DFT (PBEsol) run on 2-atom palladium nucleus on clean TiN(111) (Ti-terminated), lowest total energy among the structures sampled, no cluster-surface reaction (remark: the same calculation in r2SCAN+rVV10 missed its lab check; includes a change of the slab's own moment; the program warned about an electronic state; the slab's magnetism may be an artefact) finished: E_b/n relative to isolated adatoms (positive = attractive) = 0.09 eV, reaction energy for cluster(N) → cluster(N−1) + isolated adatom, all adsorbed = 0.17 eV
RPBE on rescaled rev-vdW-DF2 geometries run on substitutional Ti on the Ni site 4.4 Å below the Ni-terminated δ-Ni2Si(100) surface, axis convention b < a < c (remark: the same calculation in rev-vdW-DF2 missed its lab check on pure metals; the clean slab may be magnetic) finished: E_sub (Ti from Ti(s), Ni to FM Ni(s)) = 0.11 eV
rev-vdW-DF2//r2SCAN+rVV10 run on amorphous Si3N4 with 4.3 NH2 and 4.3 NH per nm², etch step (*N)3Si(NH2) + HF(g) + HF(g) → (*N)2SiF(NH2) + *NH + HF(g) (HF breaking the Si-N back bond, with a second HF as the proton's relay), site with one Si atom initially bonded to four N atoms (1.73, 1.73, 1.79, 1.79 Å), 1.16 nm² surface cell (remark: r2SCAN+rVV10 missed its lab check on barriers; a higher saddle may lie on the way; its edge-sharing tetrahedra may be unusually reactive; one patch of a glass that a learned potential made; one site of one small amorphous model; the saddle may be that of another motion; the surface is metastable, as it has a lower form) finished: intrinsic barrier from the adsorbed state = 0.71 eV, E_TS relative to the separated reactants = -1.00 eV, reverse barrier height referenced to the adsorbed products = 1.56 eV, maximum energy climb along the path through desorption, from any state to a later one = 0.77 eV
r2SCAN+rVV10 run on wurtzite Zn0.67Mg0.33O with Li on 4.17% of the cation sites and compensating vacancies on 2.08% of the O sites, stress-free, one quasi-random Zn30Mg16Li2O47 cell, single domain finished: piezoelectric tensor component e33 at fixed internal coordinates = -0.42 C/m², internal-strain contribution to the piezoelectric constant e33 = 1.91 C/m², frozen-ion elastic constant C33 = 279 GPa
ωB97M-V//r2SCAN+rVV10 run on EtNH2 adsorbed on bare Ge(100), with buckled dimers (p(2×2)), 0.78 intact molecules per nm² (remark: the same calculation in r2SCAN+rVV10 missed its lab check) finished: ΔE_ads (negative means binding) = -1.66 eV
HSE06 on r2SCAN geometries run on In-Zn-O in the amorphous phase (In:Zn at. ratio 1:3), O atom (bonded to 1 In and 3 Zn; 3.04 Å from the defect) at interstitial H (charge -1; as a hydroxyl; nearest metals Zn at 2.2 Å, Zn at 2.4 Å, Zn at 2.4 Å, Zn at 2.4 Å and Zn at 2.4 Å) (remark: such values missed their lab check; a learned potential made the glass; it may ionize in a larger cell; metals trap two of the electrons, and in HSE06 such forms are almost never as stable as charge +1) finished: ¹⁷O QCC (C_Q) = 1.60 MHz
HSE06 hybrid DFT run on Si dangling bond (three Si back bonds) near the interface of HfO2/SiO2/Si(001), 0.6 Å beneath the top (001) surface of Si in contact with SiO2, interface 1 (remark: one site in one model; this method failed its lab check) finished: charge transition level above the Si VBM for 0 → -1, at the fixed geometry of the initial charge state = 1.11 eV, E_rel (q: 0 → -1, after the vertical transition) = 0.29 eV, charge transition level above the Si VBM for -1 → 0, at the fixed geometry of the initial charge state = 0.40 eV, E_rel (q: -1 → 0, after the vertical transition) = 0.41 eV, configuration coordinate displacement ΔQ for the 0/-1 transition = 2.9 amu^½ Å
r2SCAN+rVV10//rev-vdW-DF2 run on reaction Ru(PhEt)(chd)* → Ru(cyclo[C(CHCH3)CHCHCHCHCH])(chd)* + H* on Ru(0001) precovered with 5.0 H per nm², 1.59 nm² cell, PhEt: ethylbenzene, chd: 1,3-cyclohexadiene (remark: the same calculation in rev-vdW-DF2 missed its lab check on clean surfaces' barriers; the search may have missed a lower arrangement of the layer) finished: forward activation barrier from the adsorbed reactant = 0.32 eV, transition-state energy relative to that on the clean surface, both referenced to the gas phase = 0.12 eV
r2SCAN-D4//ωB97X-D3(BJ) run on the gas-phase dissociative ionization e⁻ + AlCl2(OPh) → AlCl2 + OPh⁺ + 2 e⁻ (remark: not checked against measurements) finished: E_th (thermochemical, 0 K) = 12.60 eV
r2SCAN molecular dynamics run on p(2×2)-reconstructed Si(100) slab (initially adsorbate-free, tilted dimers) with F added at a surface density of 6.8 nm⁻², recoil ejection of SiF from the surface, SiF recoiling as a unit along the outward normal, bound to the surface by 3 Si–Si bonds, its Si initially 1.51 Å below the uppermost atom, 1.18 nm² supercell at 0 K (remark: not checked against measurements) finished: estimated outward kinetic energy of the ejected SiF after a recoil of 8.498 eV = 0.34 eV, estimated outward kinetic energy of the ejected SiF after a recoil of 9.091 eV = 1.08 eV
r2SCAN meta-GGA run on interstitial O atom at the 48.9° asymmetric Σ51 grain boundary (1 -4 0)/(-10 -2 7) of bcc Mo, site ranked 10 of 121 by stability with a machine-learned interatomic potential (1 = most stable), 0.81 solute atoms/nm² (remark: the solute changed the boundary's structure) finished: minimum O–Mo separation = 2.07 Å, Bader-analysis charge state of the oxygen solute (negative = electrons gained) = -1.25 e, V_Vor of solute O = 11.4 Å³
HSE06 hybrid DFT run on an O vacancy near the interface of orthorhombic Hf0.5Zr0.5O2(100) on amorphous SiO2, 3.3 Å into the amorphous SiO2 from interface 2, at a site bonded to 2 Si (remark: one site in one model; this method missed its lab check) finished: isotropic HFCC (29Si) of the atom with the largest spin population, charge state +1 = -274.2 MHz
PBE0-D3(BJ) run on gas-phase reaction [Zn(NiPr2)2]2 → 2 Zn(NiPr2)2 (remark: not checked against measurements) finished: enthalpy of dissociation at 298 K = 81.6 kJ/mol, ΔrS(298 K, 1 bar) = 250 J/(mol K)
scalar-relativistic ωB97M-V run on pair of neutral Pd and Lu atoms in vacuum, zero of energy at infinitely separated atoms, lowest electronic state obtained (remark: not checked against measurements) finished: energy relative to the separated atoms at R = 1.4 Å = 30.84 eV, energy relative to the separated atoms at R = 1.5 Å = 18.06 eV, energy relative to the separated atoms at R = 1.6 Å = 9.976 eV, energy relative to the separated atoms at R = 1.8 Å = 1.734 eV, energy relative to the separated atoms at R = 2 Å = -1.389 eV, energy relative to the separated atoms at R = 2.2 Å = -2.431 eV
r2SCAN meta-GGA run on monoclinic hafnium oxide, substitutional Li on the Hf site (LiHf), net magnetization 3 μB (q = +2), 2 μB (q = +1) (remark: the same atoms are lower as another defect; the spin is unsure; one charge would lose its carrier to a band; depends on the cell's size; such energies were too low in their lab check) finished: vertical PL energy, conduction band electron captured by the defect at q = +2 = 4.39 eV
r2SCAN ΔSCF run on amorphous InGaZnO4 of low density (4.75 g/cm³), In atom (neighbours O at 2.06, 2.10, 2.14, 2.17 and 2.19 Å; nearest metal Zn at 3.08 Å), defect-free, quenched sample 4 (remark: not checked against measurements; a learned potential made the glass) finished: In 3d core-level shift (CLS) from the mean In binding energy in the pristine film = -0.22 eV